The reaction O-H* + SiMe2(NMe2)2 → O-SiMe2(NMe2)* + HNMe2 (first ligand exchange) on amorphous SiO$_2$ surface bearing 4.1 OH groups per nm² (1.45 nm² cell) was studied in RPBE//r²SCAN+rVV10 (remark: r2SCAN+rVV10 missed its lab check on barriers; a higher saddle may lie on the way; one patch of a glass that a learned potential made; the saddle covers only a later part of the step), where its activation barrier (from the start of the path) equals 0.85 eV and its transition-state energy (relative to the separated reactants) equals 1.13 eV. Within HSE06-D3(BJ)//r²SCAN+rVV10, the reaction Si-H* + SiCl4 → Si-Cl* + SiHCl3 on Si(100)-(2×1):H with one H per dimer atom (1.18 nm² cell) (remark: r2SCAN+rVV10 missed its lab check on barriers) is found to have an activation barrier (from the adsorbed state) of 1.56 eV and a transition-state energy (relative to the separated reactants) of 1.10 eV. The reaction C6H6O3P* + H* → PhPO3H2 at a full inhibitor layer of phenylphosphonic acid (bound by PhPO3H2 + OH* → PC6H6O3* + H2O; 3.6 per nm²) on a-Al$_2$O$_3$ with an OH site density of 7.2 sites/nm² (1.11 nm² cell) was studied in ωB97M-V//r²SCAN+rVV10 (remark: r2SCAN+rVV10 missed its lab check on layers' densities and losses; one patch of a glass that a learned potential made; the saddle may be that of another motion; the slab has a lower form), where its activation barrier equals 1.67 eV. Within r²SCAN+rVV10, the reaction SiHCl3(g) → SiHCl2* + Cl* (dissociative adsorption; the two halves go to the two atoms of one dimer) at whichever two nearby dimer atoms give the lowest path (bare Ge and bare Ge) on Si (001) (clean, 2x1, top 3 layers Ge) (2.36 nm² cell) (remark: this method missed its lab check on barriers) is found to have an activation barrier (from the adsorbed state) of 0.42 eV, a transition-state energy (relative to the separated reactants) of 0.00 eV, a reverse barrier of 1.62 eV and an overall barrier (largest rise from any state to a later one) of 0.42 eV. The reaction OH* + iPrOH → OiPr* + H2O (iPrOH = isopropanol) on a-HfO$_2$ with an OH site density of 6.7 sites/nm² (1.19 nm² cell) was studied in optB88-vdW//r²SCAN+rVV10 (remark: r2SCAN+rVV10 missed its lab check on barriers; one patch of a glass that a learned potential made), where its activation barrier (from the adsorbed state) equals 0.57 eV and its transition-state energy (relative to the separated reactants) equals -0.68 eV. Within optB88-vdW//r²SCAN+rVV10, the reaction N-H* + MoF6 → N-MoF5* + HF on amorphous Si3N4 with 4.3 NH2 and 4.3 NH per nm² (1.16 nm² cell) (remark: r2SCAN+rVV10 missed its lab check on barriers; a lower path may exist; its edge-sharing tetrahedra may be unusually reactive; one patch of a glass that a learned potential made; the slab has a lower form) is found to have an activation barrier (from the adsorbed state) of 0.62 eV and a transition-state energy (relative to the separated reactants) of -0.52 eV.